Calculated properties

PtCu5Sn6 [C2/m]
functional: MACE-MPA-0 (machine-learned potential)
Hill shear modulus: 24.70 GPa
VRH Young's modulus: 66.86 GPa

TaNbN2 [Cm]
functional: PBE
calculated band gap: 0.48 eV